At the r2SCAN+U level, Tl4MnPu3O12 (Im-3m) shows an other spins edge below the valence band top of 0.15 eV and an other spins edge above the conduction band bottom of 0.91 eV.
According to r2SCAN+U, Pb2VO(AsO4)2 (P21/c) has an other spins edge below the valence band top of 0.78 eV and an other spins edge above the conduction band bottom of 0.77 eV.
At the r2SCAN+U level, LaNpF6 (Amm2) shows an other spins edge below the valence band top of 4.21 eV and an other spins edge above the conduction band bottom of 0.01 eV.
At the r2SCAN+U level, Fr2LiPuBr6 (Fm-3m) shows an other spins edge below the valence band top of 0.89 eV and an other spins edge above the conduction band bottom of 1.72 eV.
At the r2SCAN+rVV10 level, C18H22CuN4O6 (P-1) shows an other spins edge below the valence band top of 0.63 eV and an other spins edge above the conduction band bottom of 0.86 eV.
At the r2SCAN+U level, Mn2O3F (Cmcm) shows an other spins edge below the valence band top of 0.31 eV and an other spins edge above the conduction band bottom of 1.88 eV.
According to r2SCAN+U, TlHgPuCl6 (P-31c) has an other spins edge below the valence band top of 0.88 eV and an other spins edge above the conduction band bottom of 0.11 eV.
At the r2SCAN+U level, Cs2CeNp3O12 (R-3m) shows an other spins edge below the valence band top of 0.02 eV and an other spins edge above the conduction band bottom of 0.01 eV.
According to r2SCAN+U, MnF3 (P4/m) has an other spins edge below the valence band top of 2.38 eV and an other spins edge above the conduction band bottom of 3.06 eV.
According to r2SCAN+U+rVV10, RbScVCl6 (P-31c) has an other spins edge below the valence band top of 2.40 eV and an other spins edge above the conduction band bottom of 0.00 eV.
At the r2SCAN+U level, monoclinic CeTaO4 (P21/c) shows an other spins edge below the valence band top of 2.91 eV and an other spins edge above the conduction band bottom of 0.03 eV.
According to r2SCAN+U, CeIn2GaBr6 (P21/c) has an other spins edge below the valence band top of 0.33 eV and an other spins edge above the conduction band bottom of 0.82 eV.